Relaxed structures from a DFT study of Mn substituting for Co at the coincidence interface of Si-terminated CoSi2(111) with N-terminated WC-type TaN(0001)

They can include metastable forms and reference structures, such as a clean host or a free molecule. Learned potentials proposed many of the starting structures, and made any amorphous part.

A periodic cell (Co34MnN48Si70Ta36, net moment 0.7 μB), relaxed in r2SCAN with the first 45 atoms held:
189
Lattice="9.3964 3.255 0 -7.5171 6.51 0 -0.7754 0.2275 25.0582" pbc="T T T"
Ta 1.243 6.477 20.294
Ta -1.62 7.061 20.345
Ta -4.402 7.584 20.32
Ta 0.317 9.251 20.282
Ta 0.34 1.654 20.4
Ta -2.516 2.176 20.389
Ta 5.021 3.206 20.403
Ta 2.19 3.766 20.399
Ta -0.641 4.386 20.411
Ta -3.502 4.877 20.402
Ta -6.312 5.417 20.385
Ta 4.037 5.917 20.4
N -1.221 1.073 21.616
N 5.325 4.849 21.649
N 1.466 8.096 21.562
N -2.223 3.815 21.657
N -5.101 4.271 21.656
N -0.349 6.086 21.668
N -5.903 7.038 21.727
N -1.121 8.677 21.718
N 3.455 2.626 21.77
N 0.604 3.313 21.799
N 2.375 5.402 21.755
N -3.159 6.54 21.75
Si 0.085 7.573 22.545
Si -4.241 7.507 22.83
Si 1.646 4.193 22.98
Si -0.588 0.895 23.198
Si -2.207 4.074 23.346
Si 5.314 4.475 23.313
Si 3.679 7.435 23.266
Co -2.213 6.383 23.612
Co -6.064 6.495 23.664
Co 6.92 2.899 23.793
Co 3.489 3.047 23.754
Co 1.75 6.306 23.801
Co -0.223 3.015 23.899
Co -4.011 3.235 24.411
Si -0.274 5.268 24.539
Si -4.089 5.486 24.519
Si 1.522 8.485 24.531
Si -2.158 1.924 24.7
Si 1.625 2.029 24.684
Si 3.479 5.184 24.723
Si -2.314 8.387 24.719
Si -5.237 6.026 0.991
Si -1.407 5.993 0.989
Si 2.318 6.003 1.034
Si 0.45 2.736 1.111
Si 4.188 2.748 1.097
Si 0.388 9.214 1.052
Si 6.029 5.874 1.451
Co -3.326 4.866 1.693
Co 0.427 4.916 1.79
Co 2.298 8.171 1.767
Co -1.431 1.595 1.9
Co 2.326 1.624 1.869
Co 4.127 4.867 1.941
Co -1.484 8.115 1.878
Si 0.449 0.533 2.646
Si -1.431 3.812 2.628
Si -3.347 7.006 2.634
Si 0.425 7.065 2.609
Si 4.14 7.087 2.636
Si 6.048 3.735 2.709
Si 2.254 3.785 2.652
Si -3.367 4.83 4.095
Si 0.391 4.837 4.128
Si 2.282 8.11 4.113
Si -1.494 1.549 4.201
Si 2.27 1.578 4.169
Si 4.129 4.823 4.219
Si -1.488 8.08 4.179
Co -1.496 3.727 4.919
Co 2.244 3.735 4.944
Co -3.386 6.984 4.925
Co 0.428 7.006 4.904
Co 4.145 7.013 4.931
Co 0.394 0.484 4.955
Co 6.002 3.738 4.995
Si -1.471 5.918 5.606
Si 0.378 2.637 5.727
Si 4.123 2.643 5.738
Si -5.267 5.906 5.733
Si 2.268 5.905 5.718
Si 6.015 5.909 5.734
Si 0.383 9.16 5.699
Si 0.349 0.442 7.244
Si -1.473 3.661 7.195
Si 2.224 3.68 7.196
Si 4.081 6.927 7.212
Si -3.433 7.017 7.198
Si 0.413 6.981 7.193
Si 5.974 3.693 7.265
Co -1.492 5.933 7.868
Co 0.347 9.127 8.003
Co 0.401 2.595 8.097
Co 4.042 2.608 8.113
Co -5.317 5.817 8.099
Co 2.253 5.795 8.081
Co 5.989 5.891 8.103
Si -3.323 4.851 8.372
Si 0.289 4.812 8.645
Si -1.524 1.502 8.839
Si 4.14 4.759 8.778
Si -1.548 8.048 8.774
Si 2.158 7.981 8.82
Si 2.218 1.426 8.872
Mn 2.276 3.658 9.845
Si -1.629 5.828 10.146
Si 0.278 9.071 10.257
Si 0.278 2.377 10.392
Si 4.085 2.489 10.443
Si 5.911 5.621 10.372
Si -5.557 5.861 10.359
Si 2.08 5.86 10.37
Co -3.609 4.629 10.474
Co 0.143 4.597 10.831
Co -1.578 8.046 11.117
Co -1.581 1.383 11.201
Co 1.995 7.898 11.181
Co 2.175 1.372 11.325
Si -1.827 3.717 11.58
Si -3.437 6.634 11.586
Si 0.082 6.661 11.688
Si 4.068 7.045 11.682
Si 5.885 3.683 12.005
Si 2.182 3.842 12.225
Si -7.459 6.623 12.241
N -6.034 7.105 13.147
N 1.614 8.266 13.148
N -1.283 8.79 13.132
N -1.189 1.079 13.151
N 3.321 2.811 13.244
N 5.342 4.807 13.236
N 0.73 3.368 13.254
N -2.152 3.827 13.258
N -5.017 4.313 13.276
N 2.491 5.334 13.259
N -0.265 6.069 13.261
N -3.175 6.506 13.264
Ta 0.312 1.708 14.544
Ta -2.496 2.175 14.516
Ta -0.604 4.392 14.525
Ta -3.444 4.884 14.535
Ta -6.242 5.439 14.548
Ta 4.08 5.933 14.525
Ta 1.295 6.548 14.524
Ta -1.584 7.096 14.502
Ta -4.431 7.625 14.506
Ta 0.298 9.237 14.514
Ta 4.957 3.24 14.568
Ta 2.181 3.826 14.711
N -1.26 1.109 16.008
N -2.194 3.806 16.007
N -5.015 4.335 16.015
N 5.322 4.881 16.026
N -0.314 5.998 15.997
N -3.149 6.522 15.992
N -5.966 7.079 16.017
N 1.569 8.16 16.001
N -1.267 8.69 16.004
N 3.435 2.704 16.066
N 0.602 3.282 16.071
N 2.514 5.457 16.062
Ta -6.272 5.433 17.447
Ta 1.243 6.525 17.435
Ta -1.582 7.059 17.429
Ta -4.399 7.593 17.445
Ta 0.304 9.239 17.423
Ta 0.298 1.643 17.467
Ta -2.515 2.185 17.458
Ta 5.005 3.261 17.469
Ta 2.182 3.806 17.507
Ta -0.648 4.357 17.465
Ta -3.459 4.884 17.455
Ta 4.07 5.974 17.472
N 1.556 8.143 18.844
N -1.254 1.111 18.881
N 3.445 2.709 18.906
N 0.609 3.274 18.923
N -2.211 3.815 18.916
N -5.039 4.337 18.909
N 5.318 4.873 18.915
N 2.498 5.417 18.895
N -0.339 5.982 18.868
N -3.153 6.501 18.878
N -5.975 7.051 18.893
N -1.263 8.679 18.866

A periodic cell (Co34MnN48Si70Ta36, net moment 0.3 μB), relaxed in r2SCAN with the first 45 atoms held:
189
Lattice="9.3964 3.255 0 -7.5171 6.51 0 -0.7754 0.2275 25.0582" pbc="T T T"
Ta 1.243 6.477 20.294
Ta -1.62 7.061 20.345
Ta -4.402 7.584 20.32
Ta 0.317 9.251 20.282
Ta 0.34 1.654 20.4
Ta -2.516 2.176 20.389
Ta 5.021 3.206 20.403
Ta 2.19 3.766 20.399
Ta -0.641 4.386 20.411
Ta -3.502 4.877 20.402
Ta -6.312 5.417 20.385
Ta 4.037 5.917 20.4
N -1.221 1.073 21.616
N 5.325 4.849 21.649
N 1.466 8.096 21.562
N -2.223 3.815 21.657
N -5.101 4.271 21.656
N -0.349 6.086 21.668
N -5.903 7.038 21.727
N -1.121 8.677 21.718
N 3.455 2.626 21.77
N 0.604 3.313 21.799
N 2.375 5.402 21.755
N -3.159 6.54 21.75
Si 0.085 7.573 22.545
Si -4.241 7.507 22.83
Si 1.646 4.193 22.98
Si -0.588 0.895 23.198
Si -2.207 4.074 23.346
Si 5.314 4.475 23.313
Si 3.679 7.435 23.266
Co -2.213 6.383 23.612
Co -6.064 6.495 23.664
Co 6.92 2.899 23.793
Co 3.489 3.047 23.754
Co 1.75 6.306 23.801
Co -0.223 3.015 23.899
Co -4.011 3.235 24.411
Si -0.274 5.268 24.539
Si -4.089 5.486 24.519
Si 1.522 8.485 24.531
Si -2.158 1.924 24.7
Si 1.625 2.029 24.684
Si 3.479 5.184 24.723
Si -2.314 8.387 24.719
Si -5.231 6.037 0.991
Si -1.401 6.002 0.988
Si 2.327 6.013 1.034
Si 0.458 2.746 1.109
Si 4.197 2.758 1.095
Si 0.397 9.222 1.051
Si 6.044 5.888 1.453
Co -3.32 4.879 1.695
Co 0.437 4.928 1.786
Co 2.307 8.18 1.767
Co -1.42 1.605 1.899
Co 2.336 1.637 1.867
Co 4.142 4.88 1.941
Co -1.475 8.126 1.879
Si 0.463 0.546 2.645
Si -1.42 3.827 2.618
Si 2.267 3.801 2.642
Si -3.337 7.023 2.64
Si 0.436 7.076 2.611
Si 4.152 7.099 2.643
Si 6.062 3.748 2.707
Si -3.35 4.86 4.095
Si 0.415 4.865 4.121
Si 2.301 8.133 4.112
Si -1.469 1.572 4.199
Si 2.292 1.602 4.165
Si 4.158 4.859 4.221
Si -1.467 8.102 4.179
Co -1.474 3.758 4.898
Co 2.273 3.766 4.931
Co -3.366 7.014 4.934
Co 0.451 7.03 4.907
Co 4.164 7.051 4.943
Co 0.424 0.505 4.952
Co 6.029 3.76 4.992
Si -1.447 5.941 5.599
Si 0.403 2.669 5.699
Si 4.149 2.678 5.738
Si 2.294 5.934 5.724
Si 6.039 5.939 5.715
Si 0.41 9.187 5.698
Si -5.24 5.936 5.758
Si 0.386 0.475 7.233
Si -1.446 3.709 7.171
Si 2.259 3.728 7.182
Si 0.452 7.016 7.201
Si 4.106 6.971 7.23
Si -3.397 7.062 7.204
Si 6.008 3.73 7.266
Co -1.462 5.973 7.859
Co 0.421 2.648 8.04
Co 0.39 9.161 8.004
Co 4.085 2.681 8.117
Co 2.28 5.825 8.091
Co 6.024 5.914 8.063
Co -5.269 5.87 8.159
Si -3.276 4.865 8.37
Si 0.308 4.841 8.655
Si -1.489 1.542 8.804
Si 2.237 1.518 8.778
Si -1.516 8.089 8.756
Si 4.181 4.841 8.855
Si 2.204 8.014 8.852
Mn 2.275 3.637 9.848
Si -1.576 5.877 10.146
Si 0.271 9.111 10.249
Si 0.299 2.472 10.34
Si 6.013 5.743 10.335
Si 2.157 5.918 10.384
Si -5.527 6.014 10.426
Si 4.173 2.655 10.452
Co -3.58 4.779 10.472
Co 0.202 4.669 10.848
Co -1.59 8.039 11.081
Co -1.484 1.425 11.171
Co 1.991 7.984 11.204
Co 4.12 4.926 11.333
Si -1.793 3.801 11.575
Si -3.421 6.738 11.588
Si 0.125 6.732 11.7
Si 4.116 7.157 11.651
Si 6.048 3.671 11.989
Si 2.15 3.682 12.231
Si -7.384 6.687 12.252
N 5.305 4.794 13.144
N -1.287 8.779 13.115
N -1.19 1.073 13.156
N -2.155 3.831 13.249
N 2.492 5.271 13.235
N -0.26 6.064 13.243
N 1.607 8.272 13.153
N 3.302 2.753 13.282
N 0.716 3.307 13.266
N -5.026 4.311 13.291
N -3.198 6.517 13.259
N -6.047 7.064 13.268
Ta -2.504 2.175 14.499
Ta -0.608 4.389 14.52
Ta -3.447 4.878 14.533
Ta 4.073 5.925 14.524
Ta 1.298 6.538 14.509
Ta -1.586 7.089 14.494
Ta -4.44 7.611 14.523
Ta 0.289 9.232 14.511
Ta 0.299 1.696 14.578
Ta 4.945 3.237 14.55
Ta -6.25 5.426 14.573
Ta 2.177 3.813 14.716
N -1.272 1.105 16.012
N -2.197 3.803 16
N -5.014 4.326 16.02
N 5.316 4.877 16.015
N -0.316 5.992 15.99
N -3.148 6.516 15.996
N -5.976 7.069 16.038
N 1.56 8.15 16.004
N -1.272 8.686 15.996
N 3.435 2.703 16.07
N 0.596 3.279 16.079
N 2.512 5.451 16.057
Ta 1.239 6.52 17.433
Ta -1.584 7.056 17.426
Ta 0.299 9.234 17.422
Ta 0.293 1.639 17.476
Ta -2.52 2.181 17.453
Ta 5.003 3.257 17.464
Ta 2.179 3.802 17.509
Ta -0.651 4.354 17.464
Ta -3.46 4.881 17.455
Ta -6.276 5.426 17.456
Ta 4.068 5.968 17.47
Ta -4.401 7.589 17.451
N 1.552 8.139 18.845
N -1.259 1.109 18.881
N 3.444 2.708 18.906
N 0.606 3.273 18.925
N -2.212 3.812 18.916
N -5.04 4.333 18.91
N 5.316 4.871 18.913
N 2.496 5.415 18.894
N -0.34 5.98 18.867
N -3.154 6.498 18.879
N -5.977 7.049 18.897
N -1.265 8.677 18.865

A periodic cell (Co34MnN48Si70Ta36, net moment 1.2 μB), relaxed in r2SCAN with the first 45 atoms held:
189
Lattice="9.3964 3.255 0 -7.5171 6.51 0 -0.7754 0.2275 25.0582" pbc="T T T"
Ta 1.243 6.477 20.294
Ta -1.62 7.061 20.345
Ta -4.402 7.584 20.32
Ta 0.317 9.251 20.282
Ta 0.34 1.654 20.4
Ta -2.516 2.176 20.389
Ta 5.021 3.206 20.403
Ta 2.19 3.766 20.399
Ta -0.641 4.386 20.411
Ta -3.502 4.877 20.402
Ta -6.312 5.417 20.385
Ta 4.037 5.917 20.4
N -1.221 1.073 21.616
N 5.325 4.849 21.649
N 1.466 8.096 21.562
N -2.223 3.815 21.657
N -5.101 4.271 21.656
N -0.349 6.086 21.668
N -5.903 7.038 21.727
N -1.121 8.677 21.718
N 3.455 2.626 21.77
N 0.604 3.313 21.799
N 2.375 5.402 21.755
N -3.159 6.54 21.75
Si 0.085 7.573 22.545
Si -4.241 7.507 22.83
Si 1.646 4.193 22.98
Si -0.588 0.895 23.198
Si -2.207 4.074 23.346
Si 5.314 4.475 23.313
Si 3.679 7.435 23.266
Co -2.213 6.383 23.612
Co -6.064 6.495 23.664
Co 6.92 2.899 23.793
Co 3.489 3.047 23.754
Co 1.75 6.306 23.801
Co -0.223 3.015 23.899
Co -4.011 3.235 24.411
Si -0.274 5.268 24.539
Si -4.089 5.486 24.519
Si 1.522 8.485 24.531
Si -2.158 1.924 24.7
Si 1.625 2.029 24.684
Si 3.479 5.184 24.723
Si -2.314 8.387 24.719
Si -5.232 6.035 0.994
Si -1.403 5.999 0.991
Si 2.323 6.013 1.036
Si 0.457 2.742 1.113
Si 4.194 2.756 1.098
Si 0.391 9.221 1.052
Si 6.039 5.887 1.454
Co -3.321 4.877 1.699
Co 0.435 4.924 1.788
Co 2.301 8.183 1.769
Co -1.425 1.603 1.902
Co 2.336 1.633 1.874
Co 4.135 4.88 1.942
Co -1.478 8.122 1.881
Si -1.422 3.825 2.63
Si 0.432 7.073 2.62
Si 4.147 7.101 2.64
Si 0.46 0.547 2.652
Si 6.054 3.745 2.709
Si 2.263 3.797 2.654
Si -3.339 7.018 2.653
Si -3.351 4.852 4.105
Si 0.408 4.863 4.127
Si 2.291 8.135 4.119
Si -1.484 1.575 4.204
Si 2.294 1.595 4.179
Si 4.145 4.845 4.223
Si -1.47 8.09 4.186
Co -1.472 3.759 4.914
Co 2.263 3.758 4.944
Co 0.442 7.023 4.918
Co 4.153 7.039 4.934
Co 0.408 0.515 4.959
Co 6.013 3.747 4.994
Co -3.357 7.002 4.952
Si 0.396 2.668 5.742
Si -5.247 5.936 5.735
Si -1.452 5.934 5.662
Si 2.285 5.926 5.733
Si 6.034 5.932 5.706
Si 0.401 9.183 5.696
Si 4.136 2.662 5.757
Si 0.373 0.494 7.247
Si -1.454 3.701 7.191
Si 2.252 3.715 7.195
Si -3.391 7.037 7.234
Si 0.435 7.007 7.203
Si 4.109 6.961 7.224
Si 5.988 3.709 7.27
Co -1.445 5.924 7.952
Co 6.033 5.894 8.031
Co 0.373 9.162 7.996
Co 0.418 2.653 8.123
Co 2.277 5.822 8.104
Co -5.289 5.876 8.078
Co 4.054 2.665 8.154
Si -3.332 4.837 8.426
Si 0.352 4.824 8.706
Si -1.488 1.542 8.816
Si 4.19 4.83 8.846
Si 2.2 8.026 8.812
Si -1.525 8.085 8.789
Si 2.233 1.471 8.896
Mn 2.182 3.707 9.881
Si -1.536 5.866 10.199
Si 0.303 9.159 10.24
Si 5.999 5.754 10.302
Si 0.296 2.543 10.426
Si -5.503 5.897 10.357
Si 2.259 5.917 10.382
Si 4.157 2.59 10.461
Co -3.489 4.778 10.559
Co -1.49 8.045 11.106
Co -1.503 1.485 11.176
Co 1.973 7.939 11.173
Co 2.219 1.439 11.344
Co 4.158 4.868 11.261
Si -1.776 3.743 11.6
Si -3.381 6.77 11.596
Si 4.149 7.117 11.641
Si 0.158 6.585 11.661
Si 6.046 3.675 11.983
Si 2.086 3.795 12.242
Si -7.452 6.632 12.249
N -1.192 1.08 13.149
N 5.305 4.795 13.149
N 1.61 8.262 13.144
N -1.277 8.779 13.108
N 3.275 2.78 13.248
N -0.248 6.021 13.222
N -6.038 7.111 13.151
N 0.696 3.341 13.29
N -2.154 3.826 13.258
N -5.02 4.305 13.277
N 2.462 5.298 13.255
N -3.168 6.517 13.266
Ta -2.506 2.172 14.503
Ta 4.947 3.232 14.538
Ta -0.611 4.385 14.53
Ta -3.448 4.884 14.53
Ta -6.243 5.434 14.545
Ta 4.068 5.927 14.524
Ta 1.29 6.552 14.514
Ta -1.572 7.09 14.488
Ta -4.431 7.612 14.515
Ta 0.295 9.236 14.512
Ta 0.302 1.697 14.564
Ta 2.175 3.81 14.721
N -1.27 1.106 16.009
N -2.2 3.802 16.004
N -5.017 4.33 16.01
N 5.315 4.877 16.01
N -0.313 5.993 15.99
N -3.144 6.518 15.99
N -5.969 7.072 16.022
N 1.566 8.158 15.998
N -1.269 8.688 15.991
N 3.436 2.7 16.064
N 0.596 3.275 16.079
N 2.511 5.452 16.057
Ta -6.274 5.429 17.447
Ta 1.241 6.522 17.432
Ta -1.582 7.057 17.425
Ta -4.399 7.589 17.447
Ta 0.3 9.235 17.421
Ta 0.295 1.638 17.472
Ta -2.52 2.181 17.453
Ta 5.004 3.258 17.46
Ta 2.18 3.803 17.509
Ta -0.651 4.354 17.467
Ta -3.46 4.882 17.453
Ta 4.068 5.97 17.468
N 1.555 8.141 18.842
N -1.258 1.109 18.88
N 3.445 2.708 18.904
N 0.607 3.272 18.924
N -2.213 3.812 18.915
N -5.04 4.334 18.908
N 5.316 4.871 18.912
N 2.497 5.416 18.894
N -0.339 5.981 18.866
N -3.153 6.499 18.877
N -5.976 7.049 18.894
N -1.265 8.678 18.863

A periodic cell (Co34MnN48Si70Ta36, net moment 0.3 μB), relaxed in r2SCAN with the first 45 atoms held:
189
Lattice="9.3964 3.255 0 -7.5171 6.51 0 -0.7754 0.2275 25.0582" pbc="T T T"
Ta 1.243 6.477 20.294
Ta -1.62 7.061 20.345
Ta -4.402 7.584 20.32
Ta 0.317 9.251 20.282
Ta 0.34 1.654 20.4
Ta -2.516 2.176 20.389
Ta 5.021 3.206 20.403
Ta 2.19 3.766 20.399
Ta -0.641 4.386 20.411
Ta -3.502 4.877 20.402
Ta -6.312 5.417 20.385
Ta 4.037 5.917 20.4
N -1.221 1.073 21.616
N 5.325 4.849 21.649
N 1.466 8.096 21.562
N -2.223 3.815 21.657
N -5.101 4.271 21.656
N -0.349 6.086 21.668
N -5.903 7.038 21.727
N -1.121 8.677 21.718
N 3.455 2.626 21.77
N 0.604 3.313 21.799
N 2.375 5.402 21.755
N -3.159 6.54 21.75
Si 0.085 7.573 22.545
Si -4.241 7.507 22.83
Si 1.646 4.193 22.98
Si -0.588 0.895 23.198
Si -2.207 4.074 23.346
Si 5.314 4.475 23.313
Si 3.679 7.435 23.266
Co -2.213 6.383 23.612
Co -6.064 6.495 23.664
Co 6.92 2.899 23.793
Co 3.489 3.047 23.754
Co 1.75 6.306 23.801
Co -0.223 3.015 23.899
Co -4.011 3.235 24.411
Si -0.274 5.268 24.539
Si -4.089 5.486 24.519
Si 1.522 8.485 24.531
Si -2.158 1.924 24.7
Si 1.625 2.029 24.684
Si 3.479 5.184 24.723
Si -2.314 8.387 24.719
Si -1.397 6.029 0.995
Si -5.227 6.073 0.999
Si 2.326 6.055 1.036
Si 0.461 2.791 1.113
Si 4.194 2.792 1.097
Si 0.395 9.262 1.053
Si 6.03 5.946 1.462
Co -3.316 4.929 1.713
Co 0.444 4.968 1.803
Co 2.303 8.229 1.772
Co -1.429 1.661 1.894
Co 2.338 1.683 1.878
Co 4.132 4.921 1.943
Co -1.471 8.162 1.879
Si 0.458 0.607 2.645
Si -1.417 3.879 2.65
Si 0.44 7.122 2.626
Si 4.147 7.153 2.645
Si 2.266 3.848 2.696
Si 6.057 3.796 2.68
Si -3.335 7.08 2.652
Si -3.336 4.95 4.113
Si 2.299 8.22 4.127
Si -1.475 1.683 4.198
Si 2.292 1.694 4.187
Si 4.137 4.945 4.231
Si 0.418 4.951 4.152
Si -1.464 8.185 4.184
Co 0.406 0.618 4.947
Co -1.466 3.857 4.942
Co 6.023 3.851 4.942
Co -3.346 7.112 4.949
Co 0.443 7.123 4.924
Co 4.172 7.147 4.936
Co 2.265 3.852 5.011
Si -1.449 6.038 5.674
Si 2.297 6.038 5.742
Si 6.036 6.035 5.718
Si -5.235 6.051 5.714
Si 0.407 9.287 5.696
Si 0.402 2.775 5.787
Si 4.149 2.773 5.768
Si 0.378 0.605 7.228
Si -1.465 3.834 7.228
Si 6.007 3.858 7.184
Si 0.415 7.128 7.219
Si 4.138 7.14 7.223
Si -3.363 7.167 7.242
Si 2.27 3.862 7.304
Co -1.46 6.018 7.963
Co -5.256 6.1 8.032
Co 0.341 9.31 8.009
Co 5.992 5.981 8.053
Co 2.275 6.06 8.074
Co 0.403 2.746 8.182
Co 4.188 2.824 8.156
Si -3.368 4.958 8.537
Si -1.465 1.716 8.722
Si 0.41 4.958 8.817
Si -1.485 8.136 8.784
Si 2.282 8.229 8.792
Si 2.314 1.736 8.941
Si 4.068 4.998 8.911
Mn 6.123 3.945 9.786
Si 0.433 9.165 10.207
Si -3.401 2.835 10.335
Si -5.302 6.137 10.316
Si -1.424 6.101 10.251
Si 4.105 2.804 10.447
Si 2.239 6.074 10.391
Si 0.384 2.729 10.479
Co -3.373 4.979 10.689
Co 0.345 4.96 11.086
Co -1.411 8.222 11.104
Co 2.201 8.354 11.128
Co 4.15 5.032 11.306
Co 2.423 1.68 11.443
Si -1.606 3.924 11.612
Si -3.226 6.984 11.637
Si 4.161 7.295 11.603
Si 0.169 0.743 11.904
Si 0.358 7.121 11.977
Si 6.474 3.836 12.171
Si 2.051 3.867 12.21
N -1.315 0.989 12.992
N 5.345 4.797 13.119
N 1.484 8.048 13.109
N -1.276 8.761 13.096
N 3.26 2.723 13.226
N -2.124 3.803 13.241
N -0.239 5.995 13.198
N -6.101 7.117 13.161
N -5.017 4.305 13.269
N 2.511 5.275 13.273
N -3.152 6.524 13.276
N 0.692 3.305 13.357
Ta -2.505 2.178 14.513
Ta 4.958 3.215 14.51
Ta -3.455 4.874 14.518
Ta -6.297 5.409 14.48
Ta 4.09 5.915 14.515
Ta 1.298 6.479 14.55
Ta -1.573 7.06 14.501
Ta -4.453 7.588 14.512
Ta 0.304 9.195 14.502
Ta 0.266 1.659 14.569
Ta -0.61 4.361 14.557
Ta 2.182 3.776 14.713
N -1.282 1.083 16.011
N -2.205 3.791 16.004
N -5.028 4.324 15.989
N 5.317 4.862 16.006
N -0.319 5.969 16.015
N -3.151 6.501 15.988
N -5.987 7.047 16.001
N 1.56 8.132 15.986
N -1.272 8.671 15.988
N 3.439 2.676 16.054
N 0.598 3.248 16.083
N 2.52 5.42 16.066
Ta -3.467 4.871 17.449
Ta -6.279 5.414 17.432
Ta 1.241 6.505 17.44
Ta -1.587 7.044 17.429
Ta -4.405 7.575 17.442
Ta 0.297 9.22 17.417
Ta 0.29 1.621 17.472
Ta -2.524 2.168 17.455
Ta 5.002 3.244 17.454
Ta 2.181 3.786 17.509
Ta -0.653 4.339 17.476
Ta 4.067 5.959 17.464
N 1.555 8.134 18.84
N -1.26 1.101 18.879
N 3.446 2.699 18.902
N 0.607 3.263 18.925
N -2.217 3.807 18.916
N -5.043 4.328 18.903
N 5.315 4.863 18.91
N 2.498 5.407 18.894
N -0.341 5.973 18.87
N -3.157 6.492 18.877
N -5.978 7.039 18.89
N -1.266 8.671 18.862

A periodic cell (Co35N48Si70Ta36), relaxed in r2SCAN with the first 45 atoms held:
189
Lattice="9.3964 3.255 0 -7.5171 6.51 0 -0.7754 0.2275 25.0582" pbc="T T T"
Ta 1.243 6.477 20.294
Ta -1.62 7.061 20.345
Ta -4.402 7.584 20.32
Ta 0.317 9.251 20.282
Ta 0.34 1.654 20.4
Ta -2.516 2.176 20.389
Ta 5.021 3.206 20.403
Ta 2.19 3.766 20.399
Ta -0.641 4.386 20.411
Ta -3.502 4.877 20.402
Ta -6.312 5.417 20.385
Ta 4.037 5.917 20.4
N -1.221 1.073 21.616
N 5.325 4.849 21.649
N 1.466 8.096 21.562
N -2.223 3.815 21.657
N -5.101 4.271 21.656
N -0.349 6.086 21.668
N -5.903 7.038 21.727
N -1.121 8.677 21.718
N 3.455 2.626 21.77
N 0.604 3.313 21.799
N 2.375 5.402 21.755
N -3.159 6.54 21.75
Si 0.085 7.573 22.545
Si -4.241 7.507 22.83
Si 1.646 4.193 22.98
Si -0.588 0.895 23.198
Si -2.207 4.074 23.346
Si 5.314 4.475 23.313
Si 3.679 7.435 23.266
Co -2.213 6.383 23.612
Co -6.064 6.495 23.664
Co 6.92 2.899 23.793
Co 3.489 3.047 23.754
Co 1.75 6.306 23.801
Co -0.223 3.015 23.899
Co -4.011 3.235 24.411
Si -0.274 5.268 24.539
Si -4.089 5.486 24.519
Si 1.522 8.485 24.531
Si -2.158 1.924 24.7
Si 1.625 2.029 24.684
Si 3.479 5.184 24.723
Si -2.314 8.387 24.719
Si -5.215 6.042 1.003
Si -1.381 5.995 0.991
Si 2.342 6.024 1.039
Si 0.484 2.751 1.117
Si 4.21 2.76 1.095
Si 0.414 9.225 1.052
Si 6.071 5.898 1.456
Co -3.299 4.882 1.707
Co 0.465 4.93 1.799
Co 2.32 8.189 1.781
Co -1.39 1.611 1.898
Co 2.364 1.645 1.884
Co 4.157 4.887 1.934
Co -1.454 8.115 1.875
Si -1.388 3.829 2.643
Si 0.459 7.074 2.64
Si 0.493 0.558 2.67
Si 6.087 3.747 2.657
Si 2.294 3.806 2.692
Si -3.311 7.021 2.662
Si 4.171 7.105 2.651
Si -3.3 4.869 4.115
Si 0.46 4.88 4.147
Si 2.326 8.137 4.136
Si -1.409 1.594 4.196
Si 2.347 1.613 4.192
Si 4.184 4.866 4.217
Si -1.428 8.092 4.175
Co -1.412 3.777 4.931
Co 6.076 3.751 4.899
Co 0.475 0.523 4.986
Co 2.316 3.781 5.009
Co -3.296 7.013 4.969
Co 0.465 7.037 4.957
Co 4.197 7.059 4.954
Si 4.199 2.684 5.744
Si -1.408 5.936 5.734
Si 6.09 5.927 5.656
Si 0.463 9.2 5.699
Si 0.472 2.686 5.772
Si 2.315 5.948 5.762
Si -5.174 5.955 5.757
Si 6.091 3.68 7.113
Si -1.352 3.702 7.196
Si 4.144 6.98 7.224
Si -3.277 7.063 7.249
Si 0.495 0.494 7.266
Si 2.336 3.78 7.3
Si 0.428 7.014 7.25
Co 6.09 5.762 7.961
Co 0.422 9.2 8.029
Co 4.27 2.717 8.136
Co -1.429 5.862 8.101
Co -5.115 5.964 8.137
Co 2.268 5.962 8.134
Co 0.498 2.666 8.179
Si -3.294 4.675 8.331
Si -1.358 1.604 8.682
Si 4.129 4.908 8.802
Si -1.418 8.036 8.786
Si 2.357 8.127 8.822
Si 2.391 1.661 8.938
Si 0.478 4.826 8.952
Co 6.275 3.866 9.794
Si -3.259 2.852 10.209
Si 0.521 9.069 10.218
Si 0.442 2.627 10.442
Si 4.152 2.737 10.432
Co -3.339 5.118 10.401
Si -1.244 6.022 10.37
Si -5.329 6.138 10.398
Si 2.324 5.982 10.464
Co 4.371 4.976 11.027
Co -1.339 8.191 11.09
Co 2.266 8.252 11.164
Co 2.415 1.659 11.518
Co 0.363 4.612 11.479
Si -1.778 3.942 11.618
Si -3.198 6.962 11.621
Si 4.344 7.255 11.566
Si 0.174 0.688 11.887
Si 0.444 7.11 12.013
Si 2.582 4.109 12.129
Si 6.467 3.829 12.194
N -1.316 0.992 12.957
N 5.346 4.814 13.12
N -6.092 7.142 13.142
N -1.273 8.771 13.101
N 3.283 2.798 13.19
N -0.224 6.039 13.212
N 1.505 8.062 13.15
N 0.629 3.402 13.279
N -2.195 3.833 13.265
N -4.999 4.292 13.255
N -3.149 6.546 13.271
N 2.514 5.367 13.369
Ta 0.254 1.695 14.528
Ta -2.516 2.197 14.52
Ta 4.962 3.238 14.517
Ta -0.636 4.383 14.546
Ta -3.474 4.91 14.528
Ta -6.295 5.428 14.478
Ta 4.087 5.945 14.546
Ta -1.584 7.09 14.507
Ta -4.464 7.624 14.501
Ta 0.306 9.221 14.508
Ta 1.286 6.498 14.599
Ta 2.142 3.797 14.676
N -1.28 1.101 16.005
N 3.422 2.698 16.038
N -2.219 3.807 16.008
N -5.037 4.344 15.998
N 5.315 4.874 16.015
N -0.33 5.986 16.023
N -3.162 6.527 15.986
N -5.991 7.068 15.985
N 1.558 8.156 15.996
N -1.276 8.688 15.991
N 0.578 3.267 16.058
N 2.507 5.425 16.075
Ta -6.283 5.43 17.433
Ta -1.593 7.058 17.431
Ta -4.411 7.591 17.436
Ta 0.294 9.235 17.42
Ta 0.285 1.635 17.459
Ta -2.528 2.179 17.457
Ta 4.995 3.256 17.454
Ta 2.173 3.795 17.499
Ta -0.66 4.35 17.473
Ta -3.473 4.885 17.453
Ta 4.062 5.968 17.471
Ta 1.236 6.516 17.451
N 1.553 8.143 18.843
N -1.261 1.108 18.878
N 3.441 2.706 18.9
N 0.604 3.268 18.921
N -2.22 3.813 18.917
N -5.046 4.336 18.905
N 5.312 4.869 18.913
N 2.495 5.409 18.896
N -0.346 5.979 18.872
N -3.16 6.501 18.876
N -5.981 7.048 18.887
N -1.27 8.68 18.862
